Simulation summary

| crystal | case | theory | remark | result |
|---|---|---|---|---|
| bare C54-TiSi2(001) | O atom (bonded to C; O-C 1.14 Å) of intact adsorbed W(CO)6, coverage 0.64 per nm² | r²SCAN on r²SCAN+rVV10 geometries | the thin slab distorts; the surface is metastable, as it has a lower form; at best metastable, as a reacted form is lower; a charge-transfer final state, so the main line may lie higher | Bader charge of O with the core hole (hole charge included) -0.72 e; increase in the adsorbate's Bader electron population with the core hole (an overestimate of the charge transfer) 0.80 |
| CH<sub>3</sub>NCH(a) → CH<sub>3</sub>N(a) + CH(a) at the Si-terminated Mo<sub>3</sub>Si(110) surface | - | optB88-vdW//rev-vdW-DF2 | the same calculation in rev-vdW-DF2 missed its lab check | E<sub>a</sub> from the adsorbed reactant 0.92 eV |
| V_O in a-InGaZnO<sub>4</sub> (cooling rate 270 K/ps) | 168-atom sample no. 8 | HISS + transition-state theory with r²SCAN prefactors | a learned potential made the glass; not checked against measurements; corrected for the glass's own relaxation | log10 D (cm²/s) at 100 °C, q = +2 -19.1; log10 D (cm²/s) at 200 °C, q = +2 -15.5; log10 D (cm²/s) at 300 °C, q = +2 -13.1; log10 D (cm²/s) at 400 °C, q = +2 -11.5 |
| germanium | substitutional hafnium dopant, neutral, Hf relaxed off the site, like an interstitial beside a vacancy, 1e20 defects/cm³ | HSE06 (partly with r²SCAN force constants) + T-matrix and Boltzmann transport | the same calculation in r2SCAN missed its lab check; rough, as its electronic state depends on the k-points | average inverse relaxation time for phonon-defect scattering at 0.5 THz 0.85 ns⁻¹; average inverse relaxation time for phonon-defect scattering at 1 THz 88 ns⁻¹; average inverse relaxation time for phonon-defect scattering at 1.5 THz 100 ns⁻¹; average inverse relaxation time for phonon-defect scattering at 2 THz 98 ns⁻¹; average inverse relaxation time for phonon-defect scattering at 3 THz 150 ns⁻¹; average inverse relaxation time for phonon-defect scattering at 4 THz 170 ns⁻¹ |
| a-InGaZnO (In:Ga:Zn = 2:1:2) | O atom (bonded to 2 Ga and 1 Zn; 2.95 Å from the defect) at an O vacancy (charge +2; the missing O was bonded to 2 In and 1 Zn; nearest metals In at 2.3 Å, In at 2.4 Å, Zn at 2.8 Å, In at 2.8 Å and In at 3.1 Å) | r2SCAN | such values missed their lab check; a learned potential made the glass | oxygen-17 quadrupolar coupling C_Q 3.26 MHz; asymmetry parameter η of the electric field gradient tensor 0.49 |
| Ga(OH)<sub>2</sub>(H<sub>2</sub>O)-AsH<sub>2</sub> + H<sub>2</sub>O<sub>2</sub> reaction in water (Ga–As bond oxidation, cluster model of GaAs) | no further explicit waters, etchant at 1 mol/L, multistep oxidation | ωB97M-V/SMD//B3LYP-D4 | this method missed its lab check; the change with temperature is unreliable; B3LYP-D4 and ωB97M-V disagree, so the saddle may be misplaced; probably too high, as this functional overestimates saddles with a long O-O bond; the metal has fewer neighbors than in many solids, so may react far more easily than its film; the metal may hold too few waters; ωB97M-V's barriers on metals are below measured ones | maximum Gibbs energy rise from the reactants or any minimum to a later transition state at 80 °C 134.7 kJ mol⁻¹; log₁₀(k<sub>TST</sub>/s⁻¹) per bond (80 °C, [etchant] = 1 M) -7.1 |
| MoSi2 | step along [3-31] on the (110) surface, C11b structure, unreconstructed, one layer high, from the vicinal (4 3 -3) surface with terraces 7.9 Å wide | RPBE on rescaled PBEsol geometries | such dipoles came out smaller than the few measured ones | step dipole moment per repeat unit (positive when it reduces the work function) 0.019 D |
| 5-atom gold nucleus on clean θ-TaN(0001) (Ta-terminated) | unreacted with the surface | r²SCAN+rVV10 | this method missed its lab check; the program warned about an electronic state; the slab's magnetism may be an artefact | energy of the heaped or upright form less the flat-lying form 1.26 eV |
| polar orthorhombic Pca2₁ Hf<sub>0.5</sub>Zr<sub>0.5</sub>O<sub>2</sub> with Sr on an Hf site paired with a vacant O site at the 180° domain wall on (010) | with the tetragonal pattern reversed and the polar layers in register, which is locally Pbca, cations ordered in planes that alternate along c, charge 0, defect at (0, 0, 0) and (0.25, -0.25, 0.25) of the non-polar parent's cell, 3-fold O site, one defect per 53 Å² of wall | r²SCAN+rVV10 | - | minimum Sr bond length at the lowest-energy domain-wall site 2.25 angstrom; Bader charge on Sr at the lowest-energy domain-wall site 1.57 e; min. Sr bond length (preferred domain) 2.24 angstrom; AIM charge of Sr (Bader partitioning) in the domain of lowest energy 1.57 e |
| copper on the boron site in freestanding monolayer h-BN | - | r²SCAN+rVV10 | depends on the cell's size; a lower bound, as the guest's own compounds aren't counted; not checked against measurements | E^f(q = 0) at the B-rich limit, Cu chemical potential set by bulk fcc Cu 7.58 eV; E^f(q = 0) at the N-rich limit, Cu chemical potential set by bulk fcc Cu 4.89 eV |
| one N atom replacing one O atom in amorphous In-Ga-Zn oxide (In:Ga:Zn atomic ratio 1:3:2) | at an O site originally bonded to Ga at 1.82 Å, Ga at 1.88 Å, Zn at 1.94 Å | r2SCAN | a learned potential made the glass; not checked against measurements, and a related check on crystals missed; the RPA puts such levels lower in energy; one site in one model | E<sub>CBM</sub> - E(-1/+1) 0.96 eV |
| dissociation of adsorbed Ni(CH<sub>3</sub>NC(CH<sub>3</sub>)NCH<sub>2</sub>) into adsorbed Ni and adsorbed CH<sub>3</sub>NC(CH<sub>3</sub>)NCH<sub>2</sub> on Ni/Si-terminated NiSi(111) | - | harmonic transition-state theory on RPBE//rev-vdW-DF2 | the saddle has no imaginary mode on a rigid slab | base-10 logarithm of the forward reaction rate constant in s⁻¹ at 200 °C -0.3; base-10 logarithm of the forward reaction rate constant in s⁻¹ at 300 °C 1.8; base-10 logarithm of the forward reaction rate constant in s⁻¹ at 400 °C 3.3; common logarithm of the rate constant of the back reaction in s⁻¹ per site, at 300 °C and unit coverages 5.8 |